crystal & symmetry & system & lab value & method & remark & hole mass (harmonic mean over directions) [m_e] \\
\hline
C$_4$Cl$_6$Ge$_2$O$_4$Ru & P2$_1$/c & at 2 GPa & - & optPBE-vdW & doubtful & 3.524 \\
MoSe$_2$ & P$\bar{6}$m2 & at 1 GPa & MoSe2 (phase not stated): hole mass 0.67 m_e (monolayer, spin-resolved, lighter of two spin-split valence bands) & DFT-PBEsol & - & 1.109 \\
ordered Ge$_{0.5}$Sn$_{2.5}$N$_4$ & F$\bar{4}$3m & - & - & DFT-PBEsol & doubtful & 0.750 \\
CaCdOS & P6$_3$mc & +1.5% uniaxial strain along [0001] & - & DFT (LDA) & - & 0.487 \\
MgAl$_2$Se$_2$S$_2$ & C2 & - & - & MS2 & - & 1.377 \\
SnGe5SeTe5 & Cm & -3% uniaxial strain along [001] & - & DFT (r2SCAN) & doubtful: the gap is so narrow that the bands may be inverted & 0.185 \\
Li$_4$OBr$_2$ & I4/mmm & - & - & DFT-PBEsol & - & 1.630 \\
Ba$_2$PbWO$_6$ & C2/m & - & - & optB88-vdW & doubtful & 0.461 \\